Simulation summary

- zincblende Si0.5Ge0.5, (H_{i} + P_{Ge}) complex, ordered mixed crystal: HSE06 magnetic moment (q = 0) 0 μB
- orthorhombic YFe4Si2 in Pnnm, neutral point defect V_{Y}, under yttrium-rich conditions: r2SCAN energy of formation 4.35 eV